crystal & space group & theory & CBM effective mass [m0] \\
\hline
hexagonal ThFr2F6 & P-62m & DFT (r2SCAN) & 0.70 \\
Sr4SnTe5 & I4/mmm & r2SCAN+rVV10 & 0.21 \\
Ca3Rh(CN)3 & P63/m & DFT (r2SCAN) & 0.80 \\
PdBr2 & C2/c & r2SCAN+rVV10 & 0.69 \\
SrCdGeCl6 & P42nm & r2SCAN+rVV10 & 0.85 \\
3R-TaSe2 & R3m & hybrid DFT (HSE06) & 1.90 \\
triclinic C4H5ON2Br & P-1 & r2SCAN+rVV10 & 4.90 \\
orthorhombic InFeF5 & Immm & r2SCAN+U & 0.52 \\
Mg2VO3 & Immm & r2SCAN+U & 0.39 \\
monoclinic Mo4ErRb5O16 & P2/c & DFT (r2SCAN) & 19.00 \\
tetragonal ordered BeSe0.5S0.5 & P-4m2 & DFT (r2SCAN) & 0.35 \\
Rb3KO2 & C2/m & r2SCAN+rVV10 & 0.38 \\
RbSnICl2 & P21/m & r2SCAN+rVV10 & 0.33 \\
triclinic ZnSrF6 & P-1 & DFT (r2SCAN) & 2.80 \\
tetragonal Ni4Zr2HfSb4 & I-42m & DFT (r2SCAN) & 0.84 \\
tetragonal IrCrGaO6 & P4_2nm & r2SCAN+U & 4.50 \\
MnTi4(PO4)6 & R-3 & r2SCAN+U & 36.00 \\
tetragonal HfSrBaS4 & I4mm & r2SCAN+rVV10 & 0.28 \\
rhombohedral Re6Ba2S11 & R-3c & DFT (r2SCAN) & 4.50 \\
monoclinic ZrRb2Cl4F2 & C2/m & r2SCAN+rVV10 & 3.00 \\
AsP3 & R3m & r2SCAN+rVV10 & 0.29 \\
pyrite-type MnSe2 & Pa-3 & DFT (r2SCAN) & 2.00 \\
RbPd2Se3 & P-3m1 & r2SCAN+rVV10 & 0.56 \\
triclinic C15H10BrFO & P-1 & r2SCAN+rVV10 & 4.90 \\